Calculated properties

Compound  Method  Remark  log10 of the high-pressure-limit rate constant in s⁻¹ at 200 °C  log10 of the high-pressure-limit rate constant in s⁻¹ at 300 °C  log10 of the high-pressure-limit rate constant in s⁻¹ at 400 °C
the gas-phase reaction AlEt3 → AlHEt2 + C2H4  transition-state theory on ωB97M(2)//PBE0-D3(BJ)  not checked against measurements  -2.0  0.6  2.4